Computed values

[HSE06] Ga-site Hf with added H close to the a-Al₂O₃/a-InGaZnO₄ interface, 3.8 angstroms inside the InGaZnO₄ (amorphous) from interface 1 (remark: one site in one model): integrated spin density in charge state 0 = 0.00 μ_B
[HSE06] O dangling bond (backed by one Si) near the interface of SiO2 on Si(110), 5.8 angstroms inside the SiO₂ (amorphous) from interface 1 (remark: one site in one model): integrated spin density in charge state -1 = 0.00 μ_B, nearest-neighbor distance of the O atom, to Si, charge state -1 = 1.585 angstrom, Q(O) from IAO analysis, charge state -1 = -0.94 e
[HSE06] V_O complex with 2 N replacing 2 neighboring O, near the a-HfO₂/a-In₂O₃ interface, 1.3 angstroms inside the In₂O₃ (amorphous) from interface 1 (remark: one site in one model): integrated spin density in charge state +1 = 1 μ_B, largest atomic Hirshfeld spin population, on N, charge state +1 = 0.72 μ_B
[HSE06] dangling bond on a silicon atom with two Si and one O nearest neighbors, in the vicinity of the interface of the Si(001)/SiO₂/HfO₂ stack, 0.6 Å inside the Si from interface 1, where its top (001) surface meets SiO₂ (remark: one site in one model): integrated spin density in charge state 0 = 1 μ_B, nearest-neighbor distance of the Si atom, to O, charge state 0 = 1.659 angstrom, Q(Si) from IAO analysis, charge state 0 = 0.52 e, largest atomic Hirshfeld spin population, on Si, charge state 0 = 0.55 μ_B
[HSE06] free-standing puckered GeSe ML with O at one Se site (remark: such sites, shapes and spins missed their lab check): spin magnetic moment per supercell, charge state +2 = 0.0 μ_B, O–Ge bond length to the nearest neighbor (q = +2) = 1.87 angstrom, Bader (QTAIM) charge of the O atom, q = +2 = -1.31 e, spin magnetic moment per supercell, charge state 0 = 0.0 μ_B, O–Ge bond length to the nearest neighbor (q = 0) = 1.94 angstrom, Bader (QTAIM) charge of the O atom, q = 0 = -1.32 e
[HSE06] substitutional C on the Si site with added H near the SiO₂/4H-SiC{0001} interface, 5.8 Å deep in 4H-SiC, interface 1, Si-face (0001) 4H-SiC/SiO₂ (remark: one site in one model; the passivant doesn't stay bonded at the defect): integrated spin density in charge state +1 = 0.00 μ_B
[HSE06] single sodium atom adsorbed on a suspended InSe monolayer (remark: such sites, shapes and spins missed their lab check): spin magnetic moment per supercell, charge state +1 = 0.0 μ_B, Na–Se bond length to the nearest neighbor (q = +1) = 2.96 angstrom, Na atom height h relative to the outer atomic plane of the sheet at charge +1 = 1.84 angstrom, Bader (QTAIM) charge of the Na atom, q = +1 = 0.90 e, spin magnetic moment per supercell, charge state -1 = 0.0 μ_B, Na–Se bond length to the nearest neighbor (q = -1) = 2.79 angstrom
[HSE06] h-BN (monolayer, free-standing), defect: P_B (remark: such sites, shapes and spins missed their lab check): spin magnetic moment per supercell, charge state +1 = 1 μ_B, P–N bond length to the nearest neighbor (q = +1) = 1.62 angstrom, Bader (QTAIM) charge of the P atom, q = +1 = 2.77 e, spin magnetic moment per supercell, charge state 0 = 0.0 μ_B, P–N bond length to the nearest neighbor (q = 0) = 1.71 angstrom, Bader (QTAIM) charge of the P atom, q = 0 = 2.17 e
[HSE06] Hf_i near the m-HfO₂(001)/a-SiO₂ interface, depth of 1.1 Å in amorphous SiO₂ from interface 2, 5 O neighbor(s) in charge state +4, 6 O neighbor(s) in charge state -2 (remark: one site in one model; the defect moves or rebonds away from this site): integrated spin density in charge state +1 = 1 μ_B, nearest-neighbor distance of the Hf atom, to O, charge state +1 = 1.921 angstrom, Q(Hf) from IAO analysis, charge state +1 = 1.62 e, largest atomic Hirshfeld spin population, on Si, charge state +1 = 0.66 μ_B
[HSE06] interstitial H near the interface of Si₀.₇₅Ge₀.₂₅ strained to Si(001), 4.1 Å into Si₀.₇₅Ge₀.₂₅ from interface 1, bonded to 1 Ge + 1 Si at charge +1 and to 1 Si at charge -1 (remark: one site in one model): integrated spin density in charge state +1 = 0.00 μ_B, nearest-neighbor distance of the H atom, to Si, charge state +1 = 1.56 angstrom, Q(H) from IAO analysis, charge state +1 = -0.12 e
[HSE06] O vacancy with added Cl near the amorphous SiO₂/amorphous InGaZnO₄ interface, 0.7 angstroms inside the InGaZnO₄ (amorphous) from interface 2 (remark: one site in one model): integrated spin density in charge state +1 = 0.00 μ_B, nearest-neighbor distance of the Cl atom, to Si, charge state +1 = 2.111 angstrom, Q(Cl) from IAO analysis, charge state +1 = -0.20 e
[RPBE-D3(0) on r2SCAN+rVV10 geometries] one O2 molecule on free-standing graphene with a six-atom hole (one ring) whose 6 rim atoms are replaced by N, in its physisorption well: total magnetic moment μ_tot (spin contribution) = 2 μ_B
[HSE06] interstitial H near the interface of Si3N4 on Si(001), 0.5 Å into the Si from interface 1, bonded to 1 N at charge +1, bonded to 1 Si at charge -1 (remark: one site in one model; the H stays a proton, with its electrons on the stack's own atoms): integrated spin density in charge state 0 = 1 μ_B, nearest-neighbor distance of the H atom, to N, charge state 0 = 1.018 angstrom, Q(H) from IAO analysis, charge state 0 = 0.28 e, largest atomic Hirshfeld spin population, on Si, charge state 0 = 0.43 μ_B
[HSE06] substitutional vanadium (V on W) in free-standing 1L 2H-WS₂ (remark: such sites, shapes and spins missed their lab check): spin magnetic moment per supercell, charge state +1 = 2 μ_B, V–S bond length to the nearest neighbor (q = +1) = 2.36 angstrom, Bader (QTAIM) charge of the V atom, q = +1 = 1.45 e, spin magnetic moment per supercell, charge state 0 = 1 μ_B, V–S bond length to the nearest neighbor (q = 0) = 2.36 angstrom, Bader (QTAIM) charge of the V atom, q = 0 = 1.45 e
[HSE06] near-interface V_N in a SiO₂/Si₃N₄ stack, 3-coordinated site (all Si) in amorphous Si₃N₄, 5.8 Å away from interface 1 (remark: one site in one model): integrated spin density in charge state +1 = 0.00 μ_B, shortest Si···Si separation across the vacancy, charge state +1 = 2.46 angstrom
[HSE06] O on As's site in free-standing monolayer arsenene (buckled honeycomb) (remark: such sites, shapes and spins missed their lab check): spin magnetic moment per supercell, charge state +1 = 0.0 μ_B, O–As bond length to the nearest neighbor (q = +1) = 2.02 angstrom, Bader (QTAIM) charge of the O atom, q = +1 = -1.14 e, spin magnetic moment per supercell, charge state 0 = 1 μ_B, O–As bond length to the nearest neighbor (q = 0) = 1.84 angstrom, Bader (QTAIM) charge of the O atom, q = 0 = -1.19 e
[HSE06] Ir-for-W substitution in a freestanding 2H-phase WSe₂ monolayer (remark: such sites, shapes and spins missed their lab check): spin magnetic moment per supercell, charge state 0 = 1 μ_B, Ir–Se bond length to the nearest neighbor (q = 0) = 2.44 angstrom, Bader (QTAIM) charge of the Ir atom, q = 0 = 0.02 e, spin magnetic moment per supercell, charge state -1 = 0.0 μ_B, Ir–Se bond length to the nearest neighbor (q = -1) = 2.41 angstrom, Bader (QTAIM) charge of the Ir atom, q = -1 = -0.04 e
[HSE06] undercoordinated Ge site (one dangling bond, three bonds to Ge) near the interface of a nitrided GeO₂ film with its Ge(001) substrate, 0.9 angstroms inside the germanium from interface 1 (remark: one site in one model): integrated spin density in charge state +1 = 0.00 μ_B, shortest bond length of the Ge atom, to Ge, charge state +1 = 2.398 angstrom, Q(Ge) from IAO analysis, charge state +1 = 0.20 e
[HSE06] near-interfacial O_i defect in an a-Al₂O₃/a-InGaZn₄O₇ stack, depth of 2.5 Å in amorphous InGaZn₄O₇ from interface 2, 3 In neighbor(s) in charge state 0, 3 In neighbor(s) in charge state -2 (remark: one site in one model): integrated spin density in charge state -2 = 0.00 μ_B, nearest-neighbor distance of the O atom, to In, charge state -2 = 2.065 angstrom, Q(O) from IAO analysis, charge state -2 = -0.87 e
[HSE06] Si dangling bond (backed by two Si and one O) with added SH near the interface of HfO2 on Si(001), 0.5 Å inside the Si from interface 1, where its top (001) surface meets HfO₂ (remark: one site in one model; the passivant also bonds to other atoms): integrated spin density in charge state 0 = 0.00 μ_B
[HSE06] In-for-Se substitution in a freestanding 2H-phase MoSe₂ monolayer (remark: may be a broken-symmetry spin state; such sites, shapes and spins missed their lab check): spin magnetic moment per supercell, charge state 0 = 1 μ_B
[HSE06] complex of one indium vacancy and 3 additional hydrogen atoms near the boundary between an amorphous Al₂O₃ film and bixbyite-phase In₂O₃(001), 3.7 Å from interface 1, on the bixbyite In₂O₃ side (remark: one site in one model): integrated spin density in charge state +1 = 1 μ_B, largest atomic Hirshfeld spin population, on O, charge state +1 = 0.88 μ_B
[HSE06] Ga3≡N• dangling bond near the SiO₂/GaN(11̄00) interface, distance from interface 2 into the GaN: 0.9 Å (remark: one site in one model): integrated spin density in charge state 0 = 1 μ_B, nearest-neighbor distance of the N atom, to Ga, charge state 0 = 1.93 angstrom, Q(N) from IAO analysis, charge state 0 = -0.56 e, largest atomic Hirshfeld spin population, on N, charge state 0 = 0.79 μ_B
[HSE06] undercoordinated Si site (one dangling bond, three bonds to Si) occupied by N instead of Si near the interface between a film of Al₂O₃ and its Si(001) substrate, 0.6 Å inside the Si from interface 2, where its bottom (001) surface meets Al₂O₃ (remark: one site in one model): integrated spin density in charge state 0 = 0.00 μ_B, nearest-neighbor distance of the N atom, to Si, charge state 0 = 1.812 angstrom, Q(N) from IAO analysis, charge state 0 = -0.99 e
[HSE06] complex of one oxygen vacancy and 2 hydrogen atoms near the a-Al₂O₃/a-In₃GaZn₂O₈ interface, 0.4 angstroms inside the In₃GaZn₂O₈ (amorphous) from interface 1 (remark: one site in one model): integrated spin density in charge state +2 = 0.00 μ_B
[HSE06] an adatom of Al on free-standing monolayer 2H-MoTe2 (remark: may be a broken-symmetry spin state; such sites, shapes and spins missed their lab check): spin magnetic moment per supercell, charge state 0 = 1 μ_B
[r2SCAN] interstitial Al atom in a-SiOₓ (x = 1.5), defect charge +1, energetically preferred site of each cell, arithmetic mean over cells (remark: the glass is a bond-switching model): net spin magnetization = 0 μ_B
[HSE06] V_Si near the SiO₂/Si₀.₇₅Ge₀.₂₅(001) interface (Si₀.₇₅Ge₀.₂₅ pseudomorphic to Si), d_int = 8.9 Å in Si₀.₇₅Ge₀.₂₅ (interface #2), 1NN shell: 1 Ge, 3 Si (remark: one site in one model): integrated spin density in charge state +1 = 1 μ_B, shortest distance between neighbouring atoms across the vacancy, Si-Ge, charge state +1 = 3.13 angstrom, largest atomic Hirshfeld spin population, on Si, charge state +1 = 0.43 μ_B
[HSE06] an O vacancy near the interface of amorphous Al2O3 on amorphous InGa3Zn2O8, 5.2 Å into the amorphous Al2O3 from interface 1, at a site bonded to 4 Al (remark: one site in one model): integrated spin density in charge state +1 = 1 μ_B, shortest Al···Al separation across the vacancy, charge state +1 = 2.80 angstrom, largest atomic Hirshfeld spin population, on Al, charge state +1 = 0.37 μ_B
[HSE06] single oxygen atom adsorbed on a suspended TiS₃ monolayer (remark: the same atoms are lower as another defect; such sites, shapes and spins missed their lab check): spin magnetic moment per supercell, charge state +1 = 1 μ_B, O–S bond length to the nearest neighbor (q = +1) = 1.47 angstrom, Bader (QTAIM) charge of the O atom, q = +1 = -1.15 e, spin magnetic moment per supercell, charge state 0 = 0.0 μ_B, O–S bond length to the nearest neighbor (q = 0) = 1.47 angstrom, O atom height h relative to the outer atomic plane of the sheet at charge 0 = 1.23 angstrom
[r2SCAN] interstitial Mo atom in Si-rich hydrogenated amorphous silicon nitride (a-SiN:H) containing 13 at.% H, defect charge +2, energetically preferred site of each cell, arithmetic mean over cells (remark: the glass is a bond-switching model): net spin magnetization = 0 μ_B
[HSE06] missing O atom near the interface of amorphous ZrO₂ with amorphous Al₂O₃, 3-coordinated site (all Zr) in amorphous ZrO₂, 5.6 Å away from interface 2 (remark: one site in one model): integrated spin density in charge state 0 = 0.00 μ_B, shortest Zr···Zr separation across the vacancy, charge state 0 = 3.29 angstrom